PBE+D3(BJ) predicts that Ga substituting for W (GaW) in 2H-tungsten disulphide (space group P6₃/mmc) (+4.5% biaxial strain in the (0001) plane, 1/8 doping) has a substitution energy of 3.69 eV.